* ZrO₂:Ge (polar orthorhombic, Pca2_1) with Ge on 6.25% of cation sites and 1.56% of O sites vacant, the vacancies uncompensated, zero external stress, random alloy modelled by one Zr₃₀Ge₂O₆₃ SQS: HSE06 (remark: not checked against measurements) mean static permittivity (at fixed strain) 25.6, mean optical permittivity 4.68, static permittivity along the long axis a (at fixed strain) 21.6, static permittivity along b (at fixed strain) 26.9, static permittivity along the polar axis c (at fixed strain) 28.4
* Lu- and Nb-codoped o-HfO₂ (Pca2₁), Lu at 6.25% and Nb at 6.25% of the cation sublattice, zero external stress, random alloy modelled by one Hf₂₈Lu₂Nb₂O₆₄ SQS: LDA mean static permittivity (at fixed strain) 21.9, static permittivity along the long axis a (at fixed strain) 19.8, static permittivity along b (at fixed strain) 24.4, static permittivity along the polar axis c (at fixed strain) 21.6
* perovskite SrTiO₃ supercell of 8 formula units with 1 Ti replaced by Mg and 1 O removed, most favorable arrangement found, cell and ions relaxed, space group Pm, pseudo-cubic axes with a ≤ b ≤ c, monodomain fixed-strain response at 0 K: LDA (remark: the same calculation in r2SCAN+rVV10 missed its lab check; functionals disagree over twofold along one direction; the cell is polar, so this may be a frozen ferroelectric's response; omits the quantum motion that keeps real SrTiO3 non-polar) mean static permittivity 148, static permittivity along a 142, static permittivity along b 139, static permittivity along c 164
* rutile TiO₂ supercell (8 formula units) containing 1 oxygen vacancy and 1 Ba substituting for Ti, lowest-energy ordering found, stress-free Cm structure, ideal rutile setting with a ≤ b, clamped single-domain response at 0 K: PBEsol (remark: the same calculation in r2SCAN+rVV10 missed its lab check; the rutile cell is partly reconstructed; undoped rutile TiO2 comes out much too soft) mean static permittivity 26.5, static permittivity along a 25.5, static permittivity along b 25.5, static permittivity along c 28.5
* rutile TiO₂ supercell (8 formula units) containing 1 oxygen vacancy and 2 Al substituting for Ti, lowest arrangement found, (100) film at 0% biaxial strain, space group Cm, the ideal rutile cell's axes, single domain at 0 K and fixed strain: PBEsol (remark: the same calculation in r2SCAN+rVV10 missed its lab check; undoped rutile TiO2 comes out much too soft) mean static permittivity 45.3, static permittivity normal to the film 29.1, static permittivity along a 29.2, static permittivity along b 29.1, static permittivity along c 77.7
* rutile TiO₂/SiO₂ (001) superlattice, period of 7 + 1 cation planes, zero-stress cell, C2/m symmetry, axes of the ideal rutile cell with a ≤ b, single domain, constant strain, T = 0 K: r2SCAN+rVV10 with PBEsol's Born charges and ε∞ (remark: this method missed its lab check; undoped rutile TiO2 comes out much too soft) mean static permittivity 113, static permittivity normal to the layers 130, static permittivity along a 104, static permittivity along b 104, static permittivity along c 130
* polar orthorhombic (Pca21) ZrO2 with Al on 6.25% of the cation sites, Si on 3.12% of the cation sites and compensating vacancies on 1.56% of the O sites, stress-free, one quasi-random Zr29Al2SiO63 cell: LDA (remark: the polar phase is strongly distorted) mean static permittivity (at fixed strain) 31.5, static permittivity along the long axis a (at fixed strain) 20.6, static permittivity along b (at fixed strain) 28.6, static permittivity along the polar axis c (at fixed strain) 45.4
* Zn-substituted polar orthorhombic ZrO₂ with Zn on 3.12% of cation sites and 1.56% of the O sites vacant to compensate it, (001) film, biaxial strain ε = -2%, one quasi-random cation arrangement in a Zr₃₁ZnO₆₃ cell: r2SCAN (remark: not checked against measurements) mean static permittivity (at fixed strain) 24.8, static permittivity normal to the film (at fixed strain) 29.0, mean optical permittivity 5.00, static permittivity along the long axis a (at fixed strain) 20.5, static permittivity along b (at fixed strain) 24.8, static permittivity along the polar axis c (at fixed strain) 29.0
* polar orthorhombic (Pca21) Hf₀.₅Zr₀.₅O₂ with Sn on 6.25% of the cation sites, (001) film, biaxial strain ε = +2%, one quasi-random cation arrangement in a Hf₁₅Zr₁₅Sn₂O₆₄ cell: r2SCAN (remark: not checked against measurements) mean static permittivity (at fixed strain) 26.2, static permittivity normal to the film (at fixed strain) 28.0, mean optical permittivity 4.82, static permittivity along the long axis a (at fixed strain) 20.2, static permittivity along b (at fixed strain) 30.3, static permittivity along the polar axis c (at fixed strain) 28.0
* P42/nmc-phase Hf₀.₅Zr₀.₅O₂ with 3.12% Ge cation substitution and uncompensated vacancies on 1.56% of the O sites, zero external stress, random alloy modelled by one Zr₁₆Hf₁₅GeO₆₃ SQS: LDA (remark: the same calculation in r2SCAN+rVV10 missed its lab check; functionals disagree widely) mean static permittivity (at fixed strain) 42.2, lowest principal static permittivity (at fixed strain) 21.1, middle principal static permittivity (at fixed strain) 49.7, highest principal static permittivity (at fixed strain) 55.6
* P21/c HfO₂ co-doped with 3.12% Al on the cation sublattice and 1.56% F on the anion sublattice, zero external stress, random alloy modelled by one Hf₃₁AlO₆₃F SQS: HSE06 mean static permittivity (at fixed strain) 16.8, lowest principal static permittivity (at fixed strain) 14.2, middle principal static permittivity (at fixed strain) 17.4, highest principal static permittivity (at fixed strain) 18.7
* Al-doped, O-deficient tetragonal HfO₂ (P42/nmc) with Al on 12.5% of cation sites and compensating vacancies on 3.12% of O sites, in-plane lattice fixed to the polar phase's (001) plane at +2% biaxial strain, most stable orientation of this phase, one Hf₂₈Al₄O₆₂ special quasirandom structure: r2SCAN (remark: the same calculation in r2SCAN+rVV10 missed its lab check; the tetragonal cell is distorted, and is tetragonal only on average) mean static permittivity (at fixed strain) 26.9, static permittivity normal to the film (at fixed strain, with its fourfold axis in the film's plane) 28.4, lowest principal static permittivity (at fixed strain) 18.8, middle principal static permittivity (at fixed strain) 27.6, highest principal static permittivity (at fixed strain) 34.3
* Nd-substituted polar orthorhombic HfO₂ with Nd on 6.25% of cation sites and 1.56% of the O sites vacant to compensate it, (111) film, biaxial strain ε = +2%, one quasi-random cation arrangement in a Hf₃₀Nd₂O₆₃ cell: LDA (remark: not checked against measurements) mean static permittivity (at fixed strain) 24.7, static permittivity normal to the film (at fixed strain) 23.3, mean optical permittivity 5.11, static permittivity along the long axis a (at fixed strain) 20.9, static permittivity along b (at fixed strain) 26.2, static permittivity along the polar axis c (at fixed strain) 26.9
* Mg-substituted polar orthorhombic ZrO₂ with Mg on 3.12% of cation sites and 1.56% of the O sites vacant to compensate it, (111) film, biaxial strain ε = -3%, one quasi-random cation arrangement in a Zr₃₁MgO₆₃ cell: r2SCAN (remark: not checked against measurements) mean static permittivity (at fixed strain) 25.1, static permittivity normal to the film (at fixed strain) 27.2, mean optical permittivity 4.96, static permittivity along the long axis a (at fixed strain) 20.3, static permittivity along b (at fixed strain) 24.8, static permittivity along the polar axis c (at fixed strain) 30.1
* Ta,N-codoped polar orthorhombic HfO₂ (Pca2₁) with Ta on 3.12% of cation sites and N on 1.56% of anion sites, zero external stress, random alloy modelled by one Hf₃₁TaO₆₃N SQS: LDA mean static permittivity (at fixed strain) 21.5, static permittivity along the long axis a (at fixed strain) 19.3, static permittivity along b (at fixed strain) 23.8, static permittivity along the polar axis c (at fixed strain) 21.4
* Cd-substituted polar orthorhombic Hf₀.₅Zr₀.₅O₂ with Cd on 9.38% of cation sites and 4.69% of the O sites vacant to compensate it, zero external stress, random alloy modelled by one Zr₁₅Hf₁₄Cd₃O₆₁ SQS: r2SCAN+rVV10 (remark: the polar phase is strongly distorted; a more distorted form of the stress-free polar phase is lower; linear only in small fields) mean static permittivity (at fixed strain) 28.5, static permittivity along the long axis a (at fixed strain) 22.3, static permittivity along b (at fixed strain) 28.9, static permittivity along the polar axis c (at fixed strain) 34.3